Q: What does r2SCAN+rVV10 give for C₃₀H₁₆N₄ (space group P-1, No. 2)?
A: The energy separation between the two highest valence bands is 0.50 eV.

Q: What does r2SCAN give for BeAsH (space group Pmc2₁, No. 26)?
A: The E_form is -0.12 eV atom⁻¹.

Task: estimate the r2SCAN result for In₅Cu₂Mg₄ (space group P2/m, No. 10).
Answer: real permittivity ε′ at 633 nm -31 and imaginary part of the dielectric constant at a wavelength of 633 nm 17

Task: estimate the r2SCAN+rVV10 result for C₁₅H₁₅NSe₂ (space group P-1, No. 2).
Answer: energy separation between the two highest valence bands 0.01 eV

Task: estimate the r2SCAN result for L11 PdPt (space group R-3m).
Answer: C11 345 GPa, C12 188 GPa, C13 172 GPa, C33 325 GPa, C44 41.0 GPa and C14 -14.9 GPa

Task: estimate the r2SCAN result for Sc3PdGa (space group Cmcm).
Answer: electric field gradient V_zz at Pd 0.55 ×10²¹ V/m², asymmetry parameter η of the Pd EFG tensor 0.67, absolute value of the nuclear quadrupole coupling constant of palladium 8.79 MHz, frequency of the uppermost Pd NQR line 2.46 MHz, electric field gradient V_zz at Ga -1.30 ×10²¹ V/m² and asymmetry parameter η of the Ga EFG tensor 0.00

Q: What does r2SCAN+rVV10 give for Hg₃MgCl₈ (space group R-3m, No. 166)?
A: The average QTAIM charge of Mg is 1.74 e, the average QTAIM charge of Hg is 0.95 e and the average QTAIM charge of Cl is -0.57 e.

Q: What does r2SCAN + spin-orbit coupling give for K2NaCdBr5 (space group Cmc21)?
A: The hole-band spin splitting is 17 meV, the spin splitting Δ_CB is 0.00 meV and the linear spin-splitting coefficient of the conduction band is 0.07 eV Å.

Q: What does r2SCAN+rVV10 give for C₁₂H₃₀N₈O₆Pt (space group P-1, No. 2)?
A: The effective hole mass along a direction tilted 15° from the c axis is 1.6 m0 and the hole effective mass m_h* at 15° from the b* axis is 12 m0.

Task: estimate the r2SCAN result for YbIrO3 (space group Cmcm).
Answer: net spin moment 0.20 μB/atom

Q: What does r2SCAN give for quaternary Heusler GaCoFeMn?
A: The E_form is -0.07 eV atom⁻¹.

Q: What does r2SCAN+rVV10 give for Mg₃Si₂O₉H₄ (space group P31m, No. 157)?
A: The conduction-band effective mass is 0.52 m0.

Task: estimate the r2SCAN result for Y4N2SeS2 (space group C2/m).
Answer: energy separation between the two highest valence bands 0.74 eV

Q: What does r2SCAN+rVV10 give for Sc₂YSb (space group Cmcm, No. 63)?
A: The mean Y Bader volume is 18.8 Å3, the mean Sc Bader volume is 18.9 Å3 and the mean Sb Bader volume is 41.8 Å3.

Task: estimate the r2SCAN result for Cu₂Rh₃Y (space group P6/mmm, No. 191) (remark: metallic, and in good metals electrons carry most of the heat).
Answer: Pugh ratio (K/G) 2.48, longitudinal sound velocity v_L 5.28 km/s, transverse acoustic velocity 2.70 km/s, mean sound speed 3.03 km/s, Debye temperature 359 K and κ_L,min 0.94 W/m·K

Task: estimate the r2SCAN result for CuPd₃ (space group Imm2, No. 44).
Answer: per-atom electron population of the occupied Pd(4d) states 9.3, occupied Pd 4d band centre relative to E_F -2.60 eV, per-atom electron population of the occupied Cu(3d) states 9.8 and occupied Cu 3d band centre relative to E_F -1.89 eV